Simulation summary

According to r²SCAN, a neutral interstitial H atom (Hᵢ) in Zn₅Cd₂S₆Te [R3m] (42-atom cell) has a largest host-atom relaxation distance of 0.098 Å.
At the PBEsol level, the Co₅Zr₄Sc (101) surface [P4/mmm] (9.2 Å film) shows a magnetic moment per atom of 0.19 μB per atom.
According to r²SCAN, a neutral Ag-on-S antisite (site 4 of 4) in AgS2 [Cc] (36-atom cell) has a largest host-atom relaxation distance of 0.455 Å.
According to r²SCAN, Cd substituting for Cu in 3R beta-CuCNS [R3m] (25% Cd) has a lattice parameter a of 4.025 Å, a unit-cell parameter c of 16.58 Å, an average distance from the dopant atom to the nearest neighboring atom of 2.302 Å and a ΔV_atom/V_atom of 14.32 %.